Simulation summary

Within QSGW, Kr (space group Im-3m) is found to have a calculated Eg of 12.5 eV. Experiment gives Kr (solid, Fm-3m) a band gap of 11.61 eV.
La2Te2S (space group R-3m) was studied in PBE0-1/3, where its calculated Eg equals 2.8 eV.
Within DFT-PBEsol, YWO₄ (space group I4₁/a) (at a pressure of 9 GPa) is found to have a calculated Eg of 0.0 eV.
Within r²SCAN+SOC, alpha-tungsten monocarbide ((112̄0) plane strained biaxially by +1.5%) is found to have a calculated Eg of 0.0 eV. Measurements on unstrained WC (P-6m2) find a band gap of 0 eV (a metal, no gap).